According to DFT (r2SCAN), the (010) surface of K2N2F (C2/m, no. 12) (7.6 Å film) has an electron work function of 1.0 eV.
According to BEEF-vdW, the (100) surface of NiZrSi (I4/mmm, no. 139) (11.1 Å film) has an electron work function of 4.2 eV.
At the TASK level, the (100) surface of AgAu2Mn (I-4m2, no. 119) (8.0 Å film) shows an electron work function of 4.0 eV.
At the DFT (r2SCAN) level, As_{S} (site 3 of 5) in a sheet of Zr2Hf2S5Te3 (1 in 15) shows an electron work function of 5.6 eV.
At the DFT (r2SCAN) level, the (110) surface of V2Pt3Zn (P4/mmm) (3.8 Å film) shows an electron work function of 4.8 eV.
According to DFT (r2SCAN), a (010)-cut slab of AgPd5Ca6 (about 15 Å thick ({110} on the underlying cubic axes), with La for the outermost Ca) has an electron work function of 2.7 eV.
According to DFT (r2SCAN), the (11-20) surface of LaAlSi2 (P-3m1) (10.4 Å film) has an electron work function of 3.6 eV.
According to DFT-PBEsol, the (110) surface of CuNiMg2 (Fm-3m, no. 225) (4.3 Å film) has an electron work function of 3.5 eV.
According to SG4, the (100) surface of LaCuNiGe2 (I-4m2) (4.2 Å film) has an electron work function of 3.6 eV.
At the DFT (r2SCAN) level, the (110) surface of InCuAgSc (F-43m, no. 216) (11.5 Å film) shows an electron work function of 4.2 eV.
At the DFT (r2SCAN) level, the (11-20) surface of SnGe8C (R3m, no. 160) (5.9 Å film) shows an electron work function of 4.5 eV.
At the r2SCAN+rVV10 level, the (100) surface of TiNiGe2 (P4/nmm) (11.0 Å film) shows an electron work function of 4.5 eV.
According to HISS, the (100) surface of TiCu4 (Pnma) (8.9 Å film) has an electron work function of 4.2 eV.
At the r2SCAN+SOC level, the (11-20) surface of Zr3C2 (R-3m) (9.9 Å film) shows an electron work function of 3.0 eV.
At the r2SCAN+rVV10 level, the (100) surface of tetragonal Rh2MnSb (6.1 Å film) shows an electron work function of 4.5 eV.
According to rev-vdW-DF2, the (110) surface of PdMoHf4 (P4/mmm, no. 123) (9.4 Å film) has an electron work function of 4.4 eV.